First-principles data

According to r²SCAN, Sc3Cu4Ga4 (Immm) has a Vzz(Cu) of -2.47 ×10²¹ V/m², a Cu quadrupolar asymmetry parameter ηQ of 0.05, a magnitude of the Cu quadrupole coupling constant of 13.1 MHz and a highest zero-field quadrupole resonance frequency of the Cu nuclei of 6.56 MHz.

According to r²SCAN, V2WFe (P4/mmm) has a closest V–Fe contact distance of 2.58 angstrom and a closest V–W contact distance of 2.63 angstrom.

According to r²SCAN, Ga2Pd8S (C2/m) has a magnitude of the S quadrupole coupling constant of 2.14 MHz and a highest zero-field quadrupole resonance frequency of the S nuclei of 1.07 MHz.

According to r²SCAN, CoGa2NiY (I-4m2) has a mean Y Bader volume of 15.5 Å^3, a mean Co Bader volume of 15.3 Å^3, a mean Ni Bader volume of 15.5 Å^3 and a mean Ga Bader volume of 17.4 Å^3.

According to r²SCAN, Ca2Pt7Ga12 (P-6) has an E_f of -0.74 eV/atom.

According to r²SCAN, EuNi5 (P6/mmm) has an imaginary dielectric function ε2 (interband only) at 3 eV of 11 and an imaginary dielectric function ε2 (interband only) at 5 eV of 5.5.

According to r2SCAN+rVV10, PaOSCl (R3m) has an energy separation ΔE to the next valence band of 0.00 eV.

According to r²SCAN, PrCoSi (P4/nmm) has an occupation n_5d per Pr atom of 2.4, a normalized first moment of the occupied Pr 5d projected density of states about EF of -2.02 eV, an occupation n_3d per Co atom of 7.9, a normalized first moment of the occupied Co 3d projected density of states about EF of -2.09 eV, an occupation n_3p per Si atom of 3.0 and a normalized first moment of the occupied Si 3p projected density of states about EF of -3.03 eV.